Computed values

r²SCAN molecular dynamics predicts that the recoil ejection of SF2 from the surface of MoS2 monolayer with 1.4 added F atoms/nm² (kick along the outward normal to the group SF2 as a whole, which has 3 S-Mo bonds to the surface and whose S lies 1.35 Å below the highest atom, 1.40 nm² cell at 0 K, one trajectory after a recoil of 2.554 eV) (remark: may be off, as the trajectory didn't conserve energy well) has a force pulling the SF2 back (at 24.39 fs) of 3.96 eV/Å, a force pulling the SF2 back (at 83.23 fs) of -0.47 eV/Å, a force pulling the SF2 back (at 151.88 fs) of -0.29 eV/Å and a force pulling the SF2 back (at 204.19 fs) of -0.05 eV/Å.